Simulation summary

We ran DFT-PBEsol on monoclinic Cu4BiAsP2S4 (Pm) and found that its mean separation ⟨d⟩ between arsenic and its 2 closest neighbors is 2.328 Å and its mean separation ⟨d⟩ between phosphorus and its 2 closest neighbors is 2.200 Å.